First-principles data

Calculations on AsCuO6Rh in #163 with DFT-r2SCAN yield a one-dimensional rms displacement of Cu atoms at 298 K of 0.073 Å, a one-dimensional rms displacement of Rh atoms at 298 K of 0.060 Å, a one-dimensional rms displacement of As atoms at 298 K of 0.065 Å and a one-dimensional rms displacement of O atoms at 298 K of 0.076 Å.
Calculations on wurtzite BeSe in P63mc with DFT-r2SCAN yield a one-dimensional rms displacement of Be atoms at 298 K of 0.090 Å and a one-dimensional rms displacement of Se atoms at 298 K of 0.074 Å.
With DFT-r2SCAN, we obtain for B2 cobalt aluminide in #221 a one-dimensional rms displacement of Co atoms at 298 K of 0.057 Å and a one-dimensional rms displacement of Al atoms at 298 K of 0.061 Å.
Calculations on CoMnO4 in #26 with r2SCAN+U+rVV10 yield a one-dimensional rms displacement of Co atoms at 298 K of 0.068 Å, a one-dimensional rms displacement of Mn atoms at 298 K of 0.070 Å and a one-dimensional rms displacement of O atoms at 298 K of 0.078 Å.
With DFT-r2SCAN, we obtain for Ba2Cu3O5 in Immm a one-dimensional rms displacement of Ba atoms at 298 K of 0.085 Å, a one-dimensional rms displacement of Cu atoms at 298 K of 0.083 Å and a one-dimensional rms displacement of O atoms at 298 K of 0.098 Å.
Calculations on ruthenium monoboride (RuB) in #71 with DFT-r2SCAN yield a one-dimensional rms displacement of Ru atoms at 298 K of 0.048 Å and a one-dimensional rms displacement of B atoms at 298 K of 0.066 Å.
With DFT-r2SCAN, we obtain for MnSe3Zr in #12 a one-dimensional rms displacement of Mn atoms at 298 K of 0.134 Å, a one-dimensional rms displacement of Zr atoms at 298 K of 0.114 Å and a one-dimensional rms displacement of Se atoms at 298 K of 0.113 Å.
With DFT-r2SCAN, we obtain for Fe2KSe3 in #63 a one-dimensional rms displacement of K atoms at 298 K of 0.222 Å, a one-dimensional rms displacement of Fe atoms at 298 K of 0.131 Å and a one-dimensional rms displacement of Se atoms at 298 K of 0.157 Å.
Calculations on OSZn2 in #122 with DFT-r2SCAN yield a one-dimensional rms displacement of Zn atoms at 298 K of 0.096 Å, a one-dimensional rms displacement of O atoms at 298 K of 0.086 Å and a one-dimensional rms displacement of S atoms at 298 K of 0.089 Å.
With r2SCAN+U, we obtain for Bi2NiO6 in Pnnm a one-dimensional rms displacement of Bi atoms at 298 K of 0.063 Å, a one-dimensional rms displacement of Ni atoms at 298 K of 0.071 Å and a one-dimensional rms displacement of O atoms at 298 K of 0.085 Å.
Calculations on NaFeF3 in Pnma with r2SCAN+U yield a one-dimensional rms displacement of Na atoms at 298 K of 0.134 Å, a one-dimensional rms displacement of Fe atoms at 298 K of 0.089 Å and a one-dimensional rms displacement of F atoms at 298 K of 0.128 Å.
With r2SCAN+U, we obtain for HfMoO6Ta in #163 a one-dimensional rms displacement of Hf atoms at 298 K of 0.066 Å, a one-dimensional rms displacement of Ta atoms at 298 K of 0.060 Å, a one-dimensional rms displacement of Mo atoms at 298 K of 0.054 Å and a one-dimensional rms displacement of O atoms at 298 K of 0.071 Å.
Calculations on Cu2GeS2Se in #44 with DFT-r2SCAN yield a one-dimensional rms displacement of Cu atoms at 298 K of 0.124 Å, a one-dimensional rms displacement of Ge atoms at 298 K of 0.089 Å, a one-dimensional rms displacement of Se atoms at 298 K of 0.091 Å and a one-dimensional rms displacement of S atoms at 298 K of 0.094 Å.
With DFT-r2SCAN, we obtain for uranium trisilicide (USi3) in #221 a one-dimensional rms displacement of U atoms at 298 K of 0.056 Å and a one-dimensional rms displacement of Si atoms at 298 K of 0.082 Å.
With DFT-r2SCAN, we obtain for CrVO4-type thallium(III) phosphate a one-dimensional rms displacement of Tl atoms at 298 K of 0.093 Å, a one-dimensional rms displacement of P atoms at 298 K of 0.078 Å and a one-dimensional rms displacement of O atoms at 298 K of 0.107 Å.
Calculations on Mg2MnO4 in #91 with r2SCAN+U yield a one-dimensional rms displacement of Mg atoms at 298 K of 0.069 Å, a one-dimensional rms displacement of Mn atoms at 298 K of 0.054 Å and a one-dimensional rms displacement of O atoms at 298 K of 0.068 Å.
Calculations on MgHf2O5 in Cmcm with DFT-r2SCAN yield a one-dimensional rms displacement of Mg atoms at 298 K of 0.077 Å, a one-dimensional rms displacement of Hf atoms at 298 K of 0.058 Å and a one-dimensional rms displacement of O atoms at 298 K of 0.081 Å.
Calculations on platinum(IV) sulfide (PtS2) in #166 with r2SCAN+rVV10 yield a one-dimensional rms displacement of Pt atoms at 298 K of 0.085 Å and a one-dimensional rms displacement of S atoms at 298 K of 0.095 Å.
Calculations on Bi2Ca2CsRb in #99 with r2SCAN+rVV10 yield a one-dimensional rms displacement of Cs atoms at 298 K of 0.175 Å, a one-dimensional rms displacement of Rb atoms at 298 K of 0.199 Å, a one-dimensional rms displacement of Ca atoms at 298 K of 0.131 Å and a one-dimensional rms displacement of Bi atoms at 298 K of 0.131 Å.
Calculations on yttrium orthophosphate (YPO4) in #14 with DFT-r2SCAN yield a one-dimensional rms displacement of Y atoms at 298 K of 0.069 Å, a one-dimensional rms displacement of P atoms at 298 K of 0.062 Å and a one-dimensional rms displacement of O atoms at 298 K of 0.085 Å.
Calculations on AsP3Si2Zn2 in #5 with DFT-r2SCAN yield a one-dimensional rms displacement of Zn atoms at 298 K of 0.094 Å, a one-dimensional rms displacement of Si atoms at 298 K of 0.077 Å, a one-dimensional rms displacement of As atoms at 298 K of 0.079 Å and a one-dimensional rms displacement of P atoms at 298 K of 0.079 Å.
Calculations on CaO11Ta4 in #182 with DFT-r2SCAN yield a one-dimensional rms displacement of Ca atoms at 298 K of 0.089 Å, a one-dimensional rms displacement of Ta atoms at 298 K of 0.061 Å and a one-dimensional rms displacement of O atoms at 298 K of 0.081 Å.
Calculations on Ca6Co(CN2)2N3 in P21212 with DFT-r2SCAN yield a one-dimensional rms displacement of Ca atoms at 298 K of 0.089 Å, a one-dimensional rms displacement of Co atoms at 298 K of 0.082 Å, a one-dimensional rms displacement of C atoms at 298 K of 0.093 Å and a one-dimensional rms displacement of N atoms at 298 K of 0.102 Å.
Calculations on Co3Ni4 in #139 with DFT-r2SCAN yield a one-dimensional rms displacement of Co atoms at 298 K of 0.064 Å and a one-dimensional rms displacement of Ni atoms at 298 K of 0.062 Å.